rev-vdW-DF2 predicts that Ru(Me-amd)2(CO) adsorbed on Ru/Si-terminated CsCl-type RuSi(110) (Me-amd: N,N'-dimethylacetamidinate) has a Ru-C bond length within the adsorbate of 1.87 Å and a C-O bond length within the adsorbate of 1.17 Å.